First-principles data

FeCl2 (iron(II) chloride) (#12), -1.5% isotropic strain within the (001) plane by rev-vdW-DF2 (remark: not the ground state; doubtful) → density of states within about 0.4 eV of the Fermi energy 0.919 states/eV per atom
Na8InHg3Pb4 (P-6m2), +3% biaxial strain in the (0001) plane, other dimensions held by PBEsol+D3(BJ) → density of states within about 0.4 eV of the Fermi energy 0.341 states/eV per atom
WHfS4 (#164) by SCAN → density of states within about 0.4 eV of the Fermi energy 0.107 states/eV per atom
CrWVO6 (P-421m), +1.2% biaxial strain in the (001) plane by PBEsol → density of states within about 0.4 eV of the Fermi energy 0.367 states/eV per atom, degree of spin polarisation around EF 38.85 %, highest spin magnetic moment among all atomic sites 2.709 μ_B, strain energy Es 3.365 meV/atom, mean in-plane stress (negative in compression) 4.714 GPa
Nb2WMoS8 (#8), -1.2% isotropic strain within the (100) plane by LDA (remark: doubtful) → density of states within about 0.4 eV of the Fermi energy 0.437 states/eV per atom
Nb3MoS7Se (#156) by GFN1-xTB (tight binding) → density of states within about 0.4 eV of the Fermi energy 0.726 states/eV per atom
FeGe2 (iron digermanide) (#69) by PBE → density of states within about 0.4 eV of the Fermi energy 0.464 states/eV per atom, highest spin magnetic moment among all atomic sites 1.453 μ_B [observed: FeGe2 (I4/mcm): ordered moment 1 μB (for Fe, 4.2 K, approximate)]
HfVSiGe (#8) by PBEsol → density of states within about 0.4 eV of the Fermi energy 0.726 states/eV per atom
W3MoS8 (#6) by r²SCAN → density of states within about 0.4 eV of the Fermi energy 0.276 states/eV per atom
Al3Te4 (#227), cell parameters taken from In3Te4 by r²SCAN → density of states within about 0.4 eV of the Fermi energy 0.334 states/eV per atom
W2Mo2Se3Te5 (#6) by PBE+D3(BJ) → density of states within about 0.4 eV of the Fermi energy 0.316 states/eV per atom
TaNbSi4 (#3) by optB88-vdW → density of states within about 0.4 eV of the Fermi energy 0.295 states/eV per atom
In2GaBi3 (#21) by PBEsol → density of states within about 0.4 eV of the Fermi energy 0.370 states/eV per atom
RuCo3Si8 (#65), -0.75% isotropic strain within the (001) plane by PBEsol → density of states within about 0.4 eV of the Fermi energy 0.391 states/eV per atom, mean in-plane stress (negative in compression) -1.998 GPa
InLi3O2 (#67) by r²SCAN → density of states within about 0.4 eV of the Fermi energy 0.145 states/eV per atom
NbW2MoS8 (P-6m2) by GFN1-xTB (tight binding) → density of states within about 0.4 eV of the Fermi energy 0.241 states/eV per atom
NbTa3O8 (#71), cell parameters taken from NbV3O8 by PBEsol → density of states within about 0.4 eV of the Fermi energy 0.455 states/eV per atom
PbSiGe2 (#1) by r²SCAN → density of states within about 0.4 eV of the Fermi energy 0.084 states/eV per atom
Mo3VS4Se4 (#156) by PBE+D3(BJ) → density of states within about 0.4 eV of the Fermi energy 0.142 states/eV per atom, degree of spin polarisation around EF -19.50 %, highest spin magnetic moment among all atomic sites 0.750 μ_B
RhCo2 (#187), uniaxial strain ∥ [0001]: +2%, transverse dimensions constant by PBE → density of states within about 0.4 eV of the Fermi energy 1.131 states/eV per atom, degree of spin polarisation around EF -34.98 %, highest spin magnetic moment among all atomic sites 1.954 μ_B, σ_uniaxial (tensile > 0) 7.362 GPa
Fe2CoNi (#99) by PBEsol → density of states within about 0.4 eV of the Fermi energy 1.076 states/eV per atom, degree of spin polarisation around EF -66.65 %, highest spin magnetic moment among all atomic sites 2.695 μ_B
ZrTi3Ge4Si4 (#5), uniaxial strain ε = +0.5% along [001] by PBEsol → density of states within about 0.4 eV of the Fermi energy 0.363 states/eV per atom, strain energy Es 0.393 meV/atom, σ_uniaxial (tensile > 0) 1.651 GPa
W2TiVO8 (#35) by PBEsol → density of states within about 0.4 eV of the Fermi energy 0.413 states/eV per atom
W3MoS2Te6 (#6), +1% isotropic strain within the (001) plane by PBE+D3(BJ) → density of states within about 0.4 eV of the Fermi energy 0.320 states/eV per atom, strain energy Es 2.214 meV/atom, mean in-plane stress (negative in compression) 1.585 GPa
CuGaSi (P4/nmm) by PBE (remark: doubtful) → density of states within about 0.4 eV of the Fermi energy 0.286 states/eV per atom, energy relative to the ordered F-43m structure -23.56 meV/atom
Ba10InAl10Bi (Pmm2), +2.4% biaxial strain in the (001) plane by PBEsol → density of states within about 0.4 eV of the Fermi energy 0.538 states/eV per atom, strain energy Es 7.856 meV/atom, mean in-plane stress (negative in compression) 1.581 GPa
NbZr3O8 (#115), P = 4.5 GPa by rev-vdW-DF2 (remark: doubtful) → density of states within about 0.4 eV of the Fermi energy 0.256 states/eV per atom
La5Si5I3 (#12) by r²SCAN → density of states within about 0.4 eV of the Fermi energy 0.345 states/eV per atom
HfZrCN (#25) by r²SCAN → density of states within about 0.4 eV of the Fermi energy 0.342 states/eV per atom
Co4NiSi10 (#166) by PBEsol → density of states within about 0.4 eV of the Fermi energy 0.271 states/eV per atom
Ag5CuSn2 (#6) by PBE → density of states within about 0.4 eV of the Fermi energy 0.263 states/eV per atom
In2SbBi (#99), +1.5% isotropic strain within the (001) plane by PBE+D3(BJ) (remark: doubtful) → density of states within about 0.4 eV of the Fermi energy 0.330 states/eV per atom